Simulation summary

monoclinic LiRuBi<sub>2</sub>O<sub>6</sub> (P2<sub>1</sub>/c), Bi<sub>Li</sub> (q = 0), 40-site supercell | r2SCAN (remark: not the ground state) | mean radial displacement of the defect's first coordination shell (positive outward): 0.083 Å | maximum host-atom displacement: 0.223 Å
AgCrTe2 (R-3m), (10-10) surface, 4.5 Å film | r2SCAN | net magnetization: 0.8 μ_B/atom
orthorhombic ordered Si<sub>0.5</sub>Ge<sub>0.125</sub>Sn<sub>0.375</sub> (Amm2), Vac<sub>Ge</sub> (q = 0), 32-site supercell | PBEsol | mean radial displacement of the defect's first coordination shell (positive outward): -0.163 Å | maximum host-atom displacement: 0.485 Å
tetragonal MnIr<sub>8</sub> (I4/mmm), Vac<sub>Ir</sub> (q = 0) (next to 11 Ir and 1 Mn), 27-site supercell | mBEEF (remark: doubtful) | net spin magnetisation per cell: 6.149 Bohr magnetons
monoclinic Y<sub>3</sub>Co<sub>2</sub>Al<sub>9</sub> (C2/m), Al<sub>Y</sub> (q = 0) (12-fold site), 28-site supercell | PBEsol (remark: doubtful: it relaxed to a cell whose proportions differ from the given one's by over 8%) | D(E) averaged from about 0.4 eV below to about 0.4 eV above E<sub>F</sub>: 0.427 states/eV per atom
tetragonal Co<sub>3</sub>Pt<sub>2</sub>Al (P4/mmm) | BLYP | computed bandgap energy: 0.0 eV
orthorhombic Au<sub>2</sub>SnBi (Pmmn), (001) facet, film 7.8 angstroms in thickness | WC | work function φ: 4.2 eV
cubic Ti<sub>3</sub>Zn<sub>2</sub>O (P4<sub>1</sub>32) | HISS | D(E) averaged from about 0.4 eV below to about 0.4 eV above E<sub>F</sub>: 0.596 states/eV per atom